{"compound": "Ta5RuPt4", "space_group": "P4/mmm", "method": "r²SCAN", "density of states at the Fermi energy including spin-orbit interaction [per eV per atom]": 0.68, "E_coh with spin-orbit coupling [eV atom⁻¹]": 7.01}
{"compound": "PtSn6Sb", "space_group": "C2/m", "method": "r²SCAN", "density of states at the Fermi energy including spin-orbit interaction [per eV per atom]": 0.40}
{"compound": "SnIn₂Mg₈", "space_group": "C2/m, no. 12", "method": "r²SCAN", "density of states at the Fermi energy including spin-orbit interaction [per eV per atom]": 0.38}
{"compound": "Au₄Ba₂GeSi₃", "space_group": "P4̄m2, no. 115", "method": "r²SCAN", "density of states at the Fermi energy including spin-orbit interaction [per eV per atom]": 0.44}
{"compound": "AgPtLaCa", "space_group": "Amm2, no. 38", "method": "r²SCAN", "density of states at the Fermi energy including spin-orbit interaction [per eV per atom]": 0.65}
{"compound": "TiZrHf", "space_group": "P6₃/mmc, no. 194", "method": "r²SCAN", "density of states at the Fermi energy including spin-orbit interaction [per eV per atom]": 0.73, "E_coh with spin-orbit coupling [eV atom⁻¹]": 5.43}
{"compound": "TiCuAu2", "space_group": "Pmmm", "method": "r²SCAN", "density of states at the Fermi energy including spin-orbit interaction [per eV per atom]": 0.42}
{"compound": "IrNi", "space_group": "R3̄m, no. 166", "method": "r²SCAN", "density of states at the Fermi energy including spin-orbit interaction [per eV per atom]": 1.22, "E_coh with spin-orbit coupling [eV atom⁻¹]": 5.47}